At the PBEsol level, Ir3Ge (space group I4/mcm) shows a bulk modulus K of 314 GPa.
According to r2SCAN, YScInN3 (space group Imm2, No. 44) has a frequency of the lowest Γ-point optical mode (negative values denote imaginary frequencies) of 123.5 cm^-1, a mean phonon thermal conductivity κ_ph at a temperature of 300 K of 8.753 W/m-K and a Tr(κ_L)/3 at 300 K with zero isotopic mass variance of 8.756 W/m-K.
At the GW (G₀W₀@PBEsol) level, Li2HgTe2 (space group I4/mmm) shows a calculated VBM–CBM gap of 1.21 eV.
At the r2SCAN level, platinum diantimonide (space group Fm-3m, No. 225) shows a density of states N(E) averaged over approximately E_F ± 0.2 eV of 0.308 states/eV per atom.